Simulation summary

monoclinic Zr2TiS4Se2 (space group No. 8)
functional: rev-vdW-DF2
calculated smallest direct gap: 0.398 eV

monoclinic C7H4Br2O (space group No. 11), +3% equibiaxial strain in (010)
functional: DD-RSH-CAM
calculated smallest direct gap: 4.505 eV

Zn3Cd3S5Se (space group P1)
functional: HSE06
calculated smallest direct gap: 2.526 eV

rhombohedral Al5NAs2P2 (space group No. 160)
functional: N12
remark: doubtful: the gap is so narrow that the bands may be crossed or inverted
calculated smallest direct gap: 0.075 eV